First-principles data

* rutile titania, Hg replacing Ti (Hg_Ti), charge -1, spin 1/2, about Ci symmetry, nucleus: Ti with 6 O at 1.91 to 1.99 Å, 3.56 Å from the atom with the most spin, mean of 2 alike: HSE (remark: this charge is never the stable one) A_iso(⁴⁷Ti) -0.10 MHz, dipolar hyperfine constant T for ⁴⁷Ti (A∥ = a_iso + 2T) -0.33 MHz, e²qQ/h of ⁴⁷Ti -14.5 MHz, η 0.72, site spin magnetisation (Voronoi-cell integration) 0.001 electrons